[DD-PBE0 on HSE06 geometries] HfO2 [Pca21], C on O's site next to a vacancy of O, charge +1, spin 1/2, on the O site with 4 Hf at a mean 2.18 Å and the O site with 4 Hf at a mean 2.18 Å, about C1 symmetry, nucleus: Hf with 6 O at 1.99 to 2.84 Å and 1 C at 2.15 Å, 2.15 Å from the atom with the most spin (remark: this charge is never the stable one; the electron may be partly the host's own; the isotropic part lacks core polarization): isotropic ¹⁷⁷Hf hyperfine coupling a = -13.9 MHz, axial ¹⁷⁷Hf hyperfine coupling b (A∥ = a + 2b) = -0.73 MHz